{"compound": "ZrO₂ in the polar orthorhombic (Pca2₁) phase with anion-site C (1.56%) and compensating vacancies on 1.56% of the O sites", "system": "stress-free, Zr32CO62 cell, single domain, axis 1 the long one and 3 along the polarization as counted from fluorite", "method": "HSE06", "remark": "not checked against measurements", "elastic constant C11 [GPa]": 341, "elastic constant C22 [GPa]": 414, "elastic constant C33 [GPa]": 414, "elastic constant C23 [GPa]": 137, "elastic constant C13 [GPa]": 104, "elastic constant C12 [GPa]": 133}
{"compound": "Y,H-codoped polar orthorhombic Hf₀.₅Zr₀.₅O₂ (Pca2₁) with Y on 6.25% of cation sites and H on 3.12% of anion sites", "system": "stress-free, one quasi-random Hf15Zr15Y2O62H2 cell, single domain, axis 1 the long one and 3 along the polarization as counted from fluorite", "method": "LDA", "remark": "not checked against measurements", "elastic constant C11 [GPa]": 397, "elastic constant C22 [GPa]": 394, "elastic constant C33 [GPa]": 380, "elastic constant C23 [GPa]": 135, "elastic constant C13 [GPa]": 130, "elastic constant C12 [GPa]": 164}